We ran PBEsol (partly with r²SCAN force constants) + T-matrix and Boltzmann transport on the Be_Si defect in 3C-CSi (space group F-43m, cubic) (q = -1, 1 unpaired spin, without phonon-carrier scattering) (remark: the same calculation in r2SCAN missed its lab check on dopants that give free carriers; the defect's scattering is probably a little low; leaves out scattering by the defect's spin or reorientation; may not be converged in the phonon mesh; from a small supercell, whose images affect the defect strongly; sensitive to a small gap between the defect's levels) and found that its lattice thermal conductivity at 300 K for a defect concentration of 1 × 10¹⁷ cm⁻³ is 482 W m-1 K-1, its phonon heat conductivity for 1 × 10¹⁸ defects per cubic centimetre at 300 K is 478 W m-1 K-1, its lattice thermal conductivity κ_l (300 K, 1e19 defects/cm³) is 437 W m-1 K-1, its κ_L at 300 K with 1 × 10²⁰ defects/cm³ is 278 W m-1 K-1 and its lattice thermal conductivity κ_L (300 K, 1e21 defects/cm³) is 115 W m-1 K-1.